Simulation summary

Q: What does RPBE on r2SCAN geometries give for migration of the Mn interstitial in titanium monosilicide in Pnma, orthorhombic (setting with b shortest and a longest)?
A: The μ(Mn) at the transition state is 0 Bohr magnetons.

Task: estimate the r²SCAN result for an O atom (neighbours Zn at 1.89 Å (which has 4 O), Zn at 1.95 Å (4 O), Zn at 1.97 Å (4 O), Zn at 2.07 Å (4 O); 3.86 Å from the defect) at an O vacancy (charge 0; the missing O was bonded to 2 In and 2 Zn; nearest metals In at 1.5 Å, Zn at 2.0 Å, In at 2.5 Å, Zn at 2.5 Å and Zn at 3.3 Å) in amorphous indium zinc oxide with an atomic In:Zn ratio of 1:5 (remark: not checked against measurements; a learned potential made the glass; includes a lasting rearrangement of the glass; with the core hole its sign may differ).
Answer: O 1s binding energy shift in the initial-state approximation, relative to the O mean in the pristine film -0.15 eV and initial-state contribution to the O 1s binding energy shift, referenced to the same atom with no defect present 0.67 eV

Task: estimate the r2SCAN+rVV10 result for Sr-doped m-Hf₀.₂₅Zr₀.₇₅O₂ (P21/c), 6.25 cat% Sr, with 3.12% compensating O vacancies (fully relaxed Zr₂₃Hf₇Sr₂O₆₂ supercell, one special quasi-random structure) (remark: not checked against measurements).
Answer: mean optical dielectric constant 4.71

Task: estimate the LAK on r2SCAN geometries result for hexagonal wurtzite CdS (P6₃mc) containing 5.5×10²⁰ Al per cm³ on Cd sites, 2.78% of them (periodically arranged neutral impurities, cell dimensions from r2SCAN+rVV10 for the undoped crystal, no spin-orbit interaction) (remark: not checked against measurements).
Answer: doping-induced valence band edge shift (aligned at the host cores) -0.037 eV, Bloch spectral weight of the VB edge 91 %, Al share of the VB edge 0.1 %, ΔE_CBM (doped minus undoped, host cores aligned) -0.055 eV, unfolded spectral weight of the conduction band minimum 99 % and Al share of the CB edge 1.2 %

Task: estimate the DD-PBE0 on HSE06 geometries result for Ba on Hf's site next to interstitial Li in monoclinic HfO2 in P21/c (charge 0, spin 1/2, about C1 symmetry, nucleus: Hf with 7 O at 1.96 to 2.30 Å, 2.3 Å from the atom with the most spin) (remark: this charge is never the stable one).
Answer: atomic spin population (Voronoi partitioning) -0.012 electrons

Q: What does HSE06 give for Ag at an interstitial site in cubic dysprosium oxide (remark: a lower state may be missing; the carriers may be the host's own; less sure for a partly filled d or f shell; the host's gap may be too narrow; this method missed its lab check)?
A: The (+2/+1) charge transition level above the VBM is 0.79 eV and the (+2/+1) charge transition level below the CBM is 4.68 eV.

Q: What does LAK ΔSCF on r2SCAN geometries give for a Zn atom (neighbours O at 1.92, 1.95, 2.03, 2.05 and 2.37 Å; nearest metal Ga at 2.88 Å) in amorphous oxide with a metal composition of In:Ga:Zn = 3:2:1 (pristine, quenched model 8) (remark: not checked against measurements; a learned potential made the glass)?
A: The XPS chemical shift ΔE_b of the Zn 2p level relative to its mean in the defect-free film is -0.13 eV.

Task: estimate the r2SCAN+rVV10 result for initially bare tetragonal SrTiO3(001), SrO-ended, after replacing 7.4 O per nm² by S (1.21 nm² supercell) (remark: a rebuilt layer, which a real surface needn't reach).
Answer: average Bader charge, before surface modification, on surface Ti atoms that receive 1 added S 2.32 e, mean net atomic charge (Bader) after modification, surface Ti with 1 added S neighbors 2.23 e, mean interatomic distance, prior to modification, along the Ti–O back bonds that stay intact, for surface Ti binding 1 added S 1.958 angstrom and ⟨d(Ti–O)⟩ of the intact back bonds after modification for surface Ti bonded to 1 of the added S atoms 1.951 angstrom

Q: What does HSE06 give for interstitial O near the interface of SiO2 on the polar faces of GaN (6.2 Å into the amorphous SiO2 from interface 1, the Ga face, (0001), of GaN against SiO2, bonded to 1 O + 1 Si at charge +1, bonded to 1 Ga + 1 Si at charge -2) (remark: one site in one model; its depth differs with its charge; this method missed its lab check)?
A: The A_iso(17O) of the atom with the highest spin population, q = +1 is -51.6 MHz.

Task: estimate the HSE06 result for a H–Ca defect pair (Hᵢ–Ca_Al) in corundum (alumina) (charge +2, spin 1, about C1 symmetry, nucleus: O with 4 Al at 1.88 to 2.12 Å and 1 O at 2.14 Å, 7.11 Å from the atom with the most spin).
Answer: PAW-sphere p spin population of the atom 0.396 electrons

Task: estimate the r²SCAN result for a Si dangling bond (backed by three O) with added SH near the interface of SiO2 on Si(110) (in the amorphous SiO₂, 4.3 Å away from interface 2) (remark: one site in one model; the site was built around H, so may be tight; a lower structure may be missing; not checked against measurements).
Answer: E_B vs. free SH radical, positive if bound, constant charge 0 3.76 eV, binding energy (positive if bound) relative to a free SH radical, Fermi level at the VBM of Si 3.22 eV, E_b relative to an isolated SH radical (positive if bound), E_F at midgap of Si 3.60 eV and binding energy relative to an isolated SH radical (positive if bound), E_F at the Si conduction-band minimum 3.76 eV

Task: estimate the r2SCAN on r2SCAN+rVV10 geometries result for WS₂ (2H polytype, P63/mmc) containing 7.7×10²⁰ Hf atoms per cm³ on 4.17% of its W lattice sites (neutral dopants periodically arranged in the layered bulk, cell fixed to the undoped r2SCAN+rVV10 one, spin-orbit interaction omitted) (remark: not checked against measurements; its carriers just fill a band of the ordered array, and might be free in a random alloy).
Answer: doping-induced valence band edge shift (aligned at the host cores) 0.137 eV, Bloch spectral weight of the VB edge 89 %, Hf share of the VB edge 3.2 %, ΔE_CBM (doped minus undoped, host cores aligned) 0.049 eV, unfolded spectral weight of the conduction band minimum 95 % and Hf share of the CB edge 0.4 %

Q: What does BEEF-vdW on rev-vdW-DF2 geometries give for an ordered monolayer of the sulfonic acid C8H18O3S (R-SO3H → RSO3* + ½ H2, R = octyl) on bare Ag(111) substrate (remark: this kind of calculation missed its lab check)?
A: The most favourable monolayer density in terms of energy per molecule (of 3.47, 3.97 and 4.63) is 3.97 molecules/nm².

Task: estimate the r²SCAN result for an O atom (bonded to 3 Ga at 1.82 to 2.08 Å) in amorphous In-Ga-Zn oxide (In:Ga:Zn = 1:4:1) (defect-free, quenched sample 3) (remark: such values missed their lab check; a learned potential made the glass).
Answer: oxygen-17 quadrupolar coupling C_Q 6.29 MHz and EFG tensor asymmetry 0.15

Task: estimate the r2SCAN+rVV10 result for the reaction O-WCl5* + NH3 → O-WCl4(NH2)* + HCl (co-reactant's ligand exchange; following O-H* + WCl6 → O-WCl5* + HCl; the grafted W is bonded to one O of the surface) on OH-terminated α-cristobalite SiO₂(101) with 4.9 OH nm⁻² as single silanols (cell area 1.63 nm²).
Answer: d(W–N) of the new bond in the product 1.93 angstrom and d(H–O) of the new bond in the product 0.97 angstrom

Task: estimate the LAK on r2SCAN geometries result for MgZnO₂(Pmc21):W_Mg 6.25%, 1.3×10²¹ cm⁻³ (chemically ordered alloy, supercell of neutral dopants, lattice constants from undoped r2SCAN, m dopant site, SOC not included) (remark: not checked against measurements; another form is close in energy, and other methods may prefer it).
Answer: calculated band centre of the majority-spin W d impurity band in the band gap above the VBM 2.39 eV, calculated E_min(W d, majority spin, gap) − E_VBM 2.01 eV, calculated top of the majority-spin W d level in the gap above the valence band edge 2.58 eV, electron filling of the spin-majority W d-derived gap level 100 % and W character of the majority spin in-gap W d level 63 %

Task: estimate the r2SCAN+rVV10 result for the band of the antisymmetric Rh-O stretch of O bonded to three Rh (2 modes per cell) at the reacting site after the step OMe* → O* + CH3* (earlier: OMe is adsorbed alone) on adsorbate-free Rh(111) (1.0 nm² surface cell) (remark: such values missed their lab check in r2SCAN+rVV10; the product may have lower forms).
Answer: harmonic frequency ω of the band's lowest-frequency mode 382 cm-1 and ω_harm (highest mode of the band) 398 cm-1

Task: estimate the PBEsol result for a single Co adatom on Cu(100) with Ir in a quarter of its top layer (remark: the same calculation in r2SCAN+rVV10 missed its lab check on metal adatoms; the adatom is partly embedded, or the surface buckles under it; the added element's arrangement is assumed).
Answer: adsorption energy relative to the free atom (negative = bound) -4.593 eV

Task: estimate the HSE06 result for Rh at an interstitial site in gallium nitride (charge 0, spin 1/2, about C1 symmetry, nucleus: Ga with 4 N at 1.91 to 2.04 Å and 1 Rh at 2.50 Å, 2.5 Å from the atom with the most spin).
Answer: nuclear quadrupole coupling constant (NQCC) of gallium-69 -20.0 MHz, asymmetry parameter of the electric-field-gradient (EFG) tensor 0.80, atomic spin population (Voronoi partitioning) 0.003 electrons, spin-up minus spin-down s occupation in the atom's PAW sphere -0.002 electrons, PAW-sphere p spin population of the atom -0.001 electrons and d contribution to the site's PAW-sphere spin magnetisation 0.004 electrons

Q: What does HISS give for substitutional Zn on the Y site in cubic yttrium oxide (6-fold O-coordinated Y site, mean distance 2.28 Å, total magnetic moment 2 μB for q = +1 and 1 μB for q = 0) (remark: the same atoms are lower as another defect; the host also self-traps holes; from an extrapolated curve; such barriers missed their lab check, and real ones can be far lower)?
A: The classical hole capture barrier at charge 0 from the configuration coordinate diagram is 0.00 eV.

Task: estimate the r2SCAN ΔSCF on r2SCAN+rVV10 geometries result for an N atom (bonded to 2 C and Hf) of intact adsorbed HfCp(NMe2)3 on hydroxylated m-ZrO₂(1̄11) at a bridging OH coverage of 4.5 nm⁻² (surface concentration Γ = 0.75 nm⁻²) (remark: not checked against measurements; partly dissociated, with a bond stretched by over 18%; at best metastable, as a reacted form is lower; a bond of the surface opens).
Answer: nitrogen 1s core-electron binding-energy shift relative to N bonded to 2 C and Hf in gaseous HfCp(NMe2)3, averaged over 3 such atoms -1.03 eV, ground-state (initial-state) contribution to the N 1s binding-energy shift relative to N bonded to 2 C and Hf in gaseous HfCp(NMe2)3, averaged over 3 such atoms -0.12 eV and screening contribution to the N 1s binding-energy shift relative to N bonded to 2 C and Hf in cyclopentadienyltris(dimethylamido)hafnium vapour, averaged over 3 such atoms -0.91 eV

Q: What does PBEsol on rescaled r2SCAN geometries give for an unsupported (0001) film with a thickness of 1.08 nm, made of osmium in P6₃/mmc, hexagonal (5-atomic-layer slab, ordered O adsorption on the top side at a coverage of 7.7 × 10¹⁴ atoms/cm²) (remark: not checked against measurements)?
A: The E_ads per O atom (vs. ½ O₂, negative = exothermic, ZPE excluded) is -2.81 eV.

Task: estimate the r²SCAN result for Mo at an interstitial site in quartz-type germanium dioxide (at the global minimum of its migration energy profile) (remark: a rival form or path lies close; not checked against measurements).
Answer: V_rel (q = +2, E_F = VBM) 24.3 Å^3 and Ω_rel for q = +2 with E_F at the conduction-band minimum 37.6 Å^3

Q: What does DD-PBE0 on HSE06 geometries give for a H–La defect pair (Hᵢ–La_Hf) in ordered Hf₀.₅Zr₀.₅O₂ in Pc, monoclinic (polar orthorhombic phase, Hf and Zr in alternate (001) planes, charge -1, spin 1/2, about C1 symmetry, nucleus: Zr with 7 O at 2.03 to 2.30 Å, 3.53 Å from the atom with the most spin) (remark: not checked against measurements; this charge is never the stable one; the sign means little, as η is near 1)?
A: The C_Q(⁹¹Zr) is 21.8 MHz.

Task: estimate the ωB97M-V/SMD//B3LYP-D4 result for the cleavage of the Si–Si bond in the Si cluster model Si(OH)₃-SiH(SiH₃)₂ by aqueous F⁻ (3 additional explicit H₂O, etchant at 1 mol L⁻¹, associative reaction path) (remark: this method missed its lab check).
Answer: electronic energy of the exit-channel complex relative to the separated-reactant asymptote -142.8 kJ/mol

Q: What does transition-state theory with Eckart tunneling on CCSD(T)//ωB97X-D3(BJ) give for the homogeneous gas reaction in which SiHCl(CH₃)₂ and BH₃ swap ligands to yield SiH₂ClCH₃ and BH₂CH₃ (remark: not checked against measurements)?
A: The log₁₀ of the rate coefficient in cm³ molecule⁻¹ s⁻¹ at 100 °C in the high-pressure limit is -23.2, the log₁₀ of the rate coefficient in cm³ molecule⁻¹ s⁻¹ at 200 °C in the high-pressure limit is -21.3, the log₁₀ of the rate coefficient in cm³ molecule⁻¹ s⁻¹ at 300 °C in the high-pressure limit is -20.0 and the log₁₀ of the rate coefficient in cm³ molecule⁻¹ s⁻¹ at 400 °C in the high-pressure limit is -19.1.

Q: What does HSE06 on r2SCAN geometries give for an O atom (bonded to 3 Ga; 3.92 Å from the defect) at interstitial H (charge -1; as H on metal; nearest metals In at 1.7 Å, In at 2.7 Å, In at 2.9 Å, In at 3.3 Å and In at 3.4 Å) in amorphous In-Ga oxide (In:Ga = 2:1) (remark: such values missed their lab check; a learned potential made the glass; usually not the lowest form at this charge; includes a lasting rearrangement of the glass)?
A: The oxygen-17 quadrupolar coupling C_Q is 5.75 MHz.

Q: What does LAK on r2SCAN geometries give for an In atom (neighbours O at 2.08, 2.12, 2.13 and 2.25 Å; H at 1.76 Å; nearest metal In at 3.14 Å; 1.76 Å from the defect) at an O vacancy holding one H (charge +1; as H on metal; the missing O was bonded to 2 In and 1 Ga; nearest metals In at 1.8 Å, In at 2.2 Å, Ga at 2.8 Å, In at 3.2 Å and In at 3.6 Å) in amorphous oxide with a metal composition of In:Ga:Zn = 10:1:1 (remark: such values missed their lab check, which had only other elements; a learned potential made the glass)?
A: The QCC C_Q for In-115 is -276 MHz and the EFG tensor asymmetry is 0.63.

Task: estimate the r2SCAN+rVV10+SOC result for Hf-substitutional Sb in freestanding ML 1T-HfS₂ (remark: such values missed their lab check).
Answer: (+1/0) charge transition level above the VBM 0.38 eV, (+1/0) charge transition level below the CBM 1.18 eV, ε(+1/0) vs. vacuum -6.26 eV, (0/−1) charge transition level above the VBM 0.66 eV, (0/−1) charge transition level below the CBM 0.90 eV and ε(0/-1) vs. vacuum -5.98 eV

Task: estimate the rev-vdW-DF2//r2SCAN+rVV10 result for the etch step *InF3 + *O + HF(g) + H2O(g) → *InF3-F + *O-H + H2O(g) (HF splitting its H-F bond over InF3 and O, with H2O as the proton's relay) on bixbyite-structure In₂O₃(111) after fluorination, 10.1 F·nm⁻² (at a site with one In that starts bonded to O at 2.09, O at 2.17, O at 2.29, F at 2.11, F at 2.16 and F at 2.24 Å, 1.78 nm² cell) (remark: not checked against measurements; a surface atom is also pulled from its site; the surface has many forms, and lower ones may exist).
Answer: reaction energy from separated reactants to separated products -0.14 eV, relative energy of the adsorbed product state (separated reactants = 0) -1.05 eV and energy required to desorb the volatile reaction product 0.90 eV

Q: What does r²SCAN give for Ca on Al's site next to a vacancy of Al in wurtzite AlN in P63mc (net spin 2 μB at charge -2 and 1 μB at charge -3, in a metastable form at charge -2) (remark: the pair isn't bound at some charges; such barriers missed their lab check, and real ones can be far lower)?
A: The Marcus-theory energy barrier to electron capture, initial charge -2 is 2.31 eV and the Marcus hole-capture barrier, q = -3 is 1.19 eV.

Q: What does r²SCAN give for an unsupported (111) film with a thickness of 0.38 nm, made of tantalum nitride in Fm3̄m, cubic (3 atomic layers, symmetric Ta termination)?
A: The separation of atomic planes 1 and 2 from the top after relaxation is 1.155 angstrom and the separation of atomic planes 2 and 3 from the top after relaxation is 1.155 angstrom.